Computed values

Q: What does HSE06 on r²SCAN geometries give for an In atom (bonded to 4 O at 2.05 to 2.07 Å) in low-density non-crystalline InGaZnO4 (mass density 4.75 g/cm³) (defect-free, quenched sample 2) (remark: such values missed their lab check, which had only other elements; a learned potential made the glass)?
A: The quadrupole coupling constant C_Q of ¹¹⁵In is 133 MHz.

Q: What does LAK on r²SCAN geometries give for an In atom (bonded to 5 O; 3.98 Å from the defect) at an O vacancy holding two H (charge +2; as one H on metal and a hydroxyl; the missing O was bonded to 3 In; nearest metals In at 1.8 Å, In at 2.5 Å, In at 2.7 Å, Zn at 3.3 Å and In at 3.5 Å) in amorphous In-Ga-Zn oxide (In:Ga:Zn = 3:1:1) (remark: such values missed their lab check, which had only other elements; a learned potential made the glass)?
A: The quadrupole coupling constant C_Q of ¹¹⁵In is -223 MHz.

Q: What does LAK on r²SCAN geometries give for an In atom (bonded to 4 O and 1 H; to 5 O without the defect; 2.25 Å from the defect) at interstitial H (charge -1; as H on metal; nearest metals Zn at 1.6 Å, In at 2.3 Å, In at 2.5 Å, Zn at 2.8 Å and In at 3.1 Å) in a-InZnO (In:Zn = 1:2) (remark: such values missed their lab check, which had only other elements; a learned potential made the glass; the structure isn't a minimum in HSE06; usually not the lowest form at this charge; includes a lasting rearrangement of the glass; the sign means little, as η is near 1)?
A: The quadrupole coupling constant C_Q of ¹¹⁵In is -255 MHz.

Task: estimate the r²SCAN result for an In atom (bonded to 5 O; 3.28 Å from the defect) at an O vacancy (charge +2; the missing O was bonded to 1 In and 2 Ga; nearest metals Ga at 2.1 Å, In at 2.4 Å, Ga at 2.6 Å, In at 3.3 Å and In at 3.3 Å) in a-InGaO (In:Ga = 2:1) (remark: such values missed their lab check, which had only other elements; a learned potential made the glass).
Answer: quadrupole coupling constant C_Q of ¹¹⁵In 223 MHz and quadrupolar asymmetry 0.43

Task: estimate the HSE06 on r²SCAN geometries result for an In atom (bonded to 6 O; 3.54 Å from the defect) at an O vacancy holding one H (charge -1; as H on metal; the missing O was bonded to 3 In and 1 Ga; nearest metals In at 2.0 Å, Ga at 2.1 Å, In at 2.2 Å, In at 2.4 Å and Ga at 3.2 Å) in a-InGaO (In:Ga = 1:1) (remark: such values missed their lab check, which had only other elements; a learned potential made the glass; it may ionize in a larger cell; metals trap two of the electrons, and in HSE06 such forms are almost never as stable as charge +1).
Answer: quadrupole coupling constant C_Q of ¹¹⁵In 183 MHz

Q: What does r²SCAN give for an In atom (bonded to 6 O at 2.09 to 2.28 Å) in a-InZnO (In:Zn = 1:1) (defect-free, quenched sample 3) (remark: such values missed their lab check, which had only other elements; a learned potential made the glass; the sign means little, as η is near 1)?
A: The quadrupole coupling constant C_Q of ¹¹⁵In is -121 MHz and the quadrupolar asymmetry is 0.96.

Q: What does LAK on r²SCAN geometries give for an In atom (neighbours O at 2.12, 2.15, 2.17 and 2.26 Å; H at 1.85 Å; nearest metal Zn at 3.14 Å; 1.85 Å from the defect) at an O vacancy holding two H (charge 0; as two H on metals; the missing O was bonded to 1 In, 1 Ga and 1 Zn; nearest metals Zn at 1.9 Å, Ga at 1.9 Å, In at 2.3 Å, Zn at 3.4 Å and Zn at 3.5 Å) in amorphous In-Ga-Zn oxide (In:Ga:Zn = 5:1:6) (remark: such values missed their lab check, which had only other elements; a learned potential made the glass)?
A: The quadrupole coupling constant C_Q of ¹¹⁵In is -172 MHz and the quadrupolar asymmetry is 0.67.

Q: What does LAK on r²SCAN geometries give for an In atom (bonded to 6 O; 3.38 Å from the defect) at an O vacancy holding one H (charge +1; as H on metal; the missing O was bonded to 1 In, 1 Ga and 2 Zn; nearest metals In at 1.9 Å, Zn at 2.0 Å, Zn at 2.1 Å, Ga at 2.2 Å and Ga at 3.6 Å) in amorphous In-Ga-Zn-O (In:Ga:Zn = 2:1:1) (remark: such values missed their lab check, which had only other elements; a learned potential made the glass; the sign means little, as η is near 1)?
A: The quadrupole coupling constant C_Q of ¹¹⁵In is 124 MHz.

Q: What does HSE06 on r²SCAN geometries give for an In atom (bonded to 6 O at 2.08 to 2.37 Å) in amorphous In-Ga-Zn-O (In:Ga:Zn = 2:1:2) (defect-free, quenched sample 3) (remark: such values missed their lab check, which had only other elements; a learned potential made the glass; the sign means little, as η is near 1)?
A: The quadrupole coupling constant C_Q of ¹¹⁵In is 304 MHz.

Task: estimate the r²SCAN result for an In atom (bonded to 5 O; 2.72 Å from the defect) at interstitial H (charge +1; as a hydroxyl; nearest metals Zn at 2.3 Å, In at 2.5 Å, Zn at 2.6 Å, In at 2.7 Å and Zn at 3.2 Å) in amorphous In-Ga-Zn oxide (In:Ga:Zn = 1:1:2) (remark: such values missed their lab check, which had only other elements; a learned potential made the glass).
Answer: quadrupole coupling constant C_Q of ¹¹⁵In 196 MHz and quadrupolar asymmetry 0.66

Q: What does HSE06 on r²SCAN geometries give for an In atom (bonded to 6 O; 3.80 Å from the defect) at an O vacancy (charge 0; the missing O was bonded to 2 In and 2 Ga; nearest metals Ga at 1.5 Å, Ga at 1.7 Å, In at 2.3 Å, In at 2.4 Å and Ga at 3.4 Å) in amorphous In-Ga-Zn-O (In:Ga:Zn = 4:1:1) (remark: such values missed their lab check, which had only other elements; a learned potential made the glass; the structure isn't a minimum in HSE06)?
A: The quadrupole coupling constant C_Q of ¹¹⁵In is -219 MHz.

Q: What does LAK on r²SCAN geometries give for an In atom (bonded to 6 O; 3.98 Å from the defect) at interstitial H (charge -1; as a hydroxyl; nearest metals Zn at 2.5 Å, In at 2.6 Å, In at 2.7 Å, In at 3.4 Å and In at 3.6 Å) in amorphous In-Ga-Zn-O (In:Ga:Zn = 10:1:1) (remark: such values missed their lab check, which had only other elements; a learned potential made the glass; it may ionize in a larger cell; metals trap two of the electrons, and in HSE06 such forms are almost never as stable as charge +1; includes a lasting rearrangement of the glass)?
A: The quadrupole coupling constant C_Q of ¹¹⁵In is -250 MHz.